Calculations on Zr2AgAu (P4mm) with r2SCAN yield a wavelength at the reflectance minimum of 700 nm and a R_min at the reflectivity dip of 50 %.

Calculations on Mg3Au4Al2 (C2/m) with r2SCAN yield a wavelength at the reflectance minimum of 520 nm and a R_min at the reflectivity dip of 68 %.

Calculations on ScRh3 (I4/mmm) with r2SCAN yield a wavelength at the reflectance minimum of 400 nm and a R_min at the reflectivity dip of 55 %.

With r2SCAN, we obtain for 5H-CaAlSi a wavelength at the reflectance minimum of 420 nm and a R_min at the reflectivity dip of 37 %.

With r2SCAN, we obtain for MgRhZn4 (F-43m) a wavelength at the reflectance minimum of 660 nm and a R_min at the reflectivity dip of 40 %.

Calculations on Sr3MgIn (Cmcm) with r2SCAN yield a wavelength at the reflectance minimum of 580 nm and a R_min at the reflectivity dip of 50 %.

Calculations on BaFeSi3 (I4mm) with r2SCAN yield a wavelength at the reflectance minimum of 560 nm and a R_min at the reflectivity dip of 44 %.

With r2SCAN, we obtain for Ba2Ca2Zn (I4/mmm) a wavelength at the reflectance minimum of 480 nm and a R_min at the reflectivity dip of 43 %.